DFT-HSE06 predicts that RhScMg (P-62m, no. 189) has a calculated energy gap of 0.00 eV.
DFT-PBEsol gives Ga3Ni2Ru (P4/mmm, no. 123) a calculated energy gap of 0.00 eV.
DFT-HSE06 predicts that AlIn3N4 (P-43m, no. 215) (biaxially strained by -1% in the (001) plane) has a calculated energy gap of 1.53 eV.
TASK gives Sr2BaO3 (P-3m1, no. 164) a calculated energy gap of 4.19 eV.
MN12-SX predicts that Ba2CaSeO6 (Fm-3m) has a calculated energy gap of 4.64 eV.
TPSS predicts that BiMgRb (P4/nmm, no. 129) ((110) in-plane biaxial strain of -2.25%, no out-of-plane cell relaxation) has a calculated energy gap of 0.57 eV.
DFT-HSE06 predicts that SrZn2GaSn (Imm2) has a calculated energy gap of 0.00 eV.
HISS predicts that RuMn3Y2Si4 (C222, no. 21) has a calculated energy gap of 0.00 eV.
DFT-HSE06 gives NaLi3Se2 (P-4m2) a calculated energy gap of 3.91 eV.
HISS gives Ru2NiAl3 (Cmmm) a calculated energy gap of 0.00 eV.
HSE12 predicts that Nb3Pd (Cmmm) has a calculated energy gap of 0.00 eV.
DFT-HSE06 predicts that Bi3O4Br (P4/mmm) has a calculated energy gap of 2.04 eV.
BEEF-vdW gives Ru4Ti4C3N (I4mm, no. 107) a calculated energy gap of 0.00 eV.
GW (G0W0 from r²SCAN) gives CdMg2S2Se (R3m) (at 8 GPa) a calculated energy gap of 3.29 eV.
DFT-HSE06 gives GaCo4Lu (F-43m, no. 216) a calculated energy gap of 0.00 eV.
DFT-PBEsol gives Au2VTi5 (P-4m2, no. 115) a calculated energy gap of 0.00 eV.
DFT-HSE06 gives NiGe (P6/mmm, no. 191) a calculated energy gap of 0.00 eV.
DFT-HSE06 gives AuAgY2Ca2Te6 (Amm2, no. 38) a calculated energy gap of 1.32 eV.
MN15-L gives PbF2 (P42/mnm, no. 136) a calculated energy gap of 3.53 eV. In experiments on PbF2 (CaF2 type, Fm-3m), the band gap is 5.0 eV (approximate).
DD-RSH-CAM+SOC predicts that GaIn3Se2S2 (R3m, no. 160) (uniaxially strained by +3% along [11-20]) has a calculated energy gap of 1.51 eV.
r²SCAN+D3(BJ) gives In2BiSbTe6 (Cm, no. 8) (shear strain of +4.5% between the [100] and [010] directions) a calculated energy gap of 0.00 eV.
DFT-HSE06 predicts that Ge3SbGaTe6 (R3m) has a calculated energy gap of 0.00 eV.
HISS gives 2H-WSe2 a calculated energy gap of 1.60 eV. Experimentally, it has a band gap of 1.2 eV (layer-type).
BLYP+D3 predicts that tetragonal BiOCl (P4/nmm, no. 129) has a calculated energy gap of 2.49 eV. As measured, BiOCl (P4/nmm) has a band gap of 3.22 eV.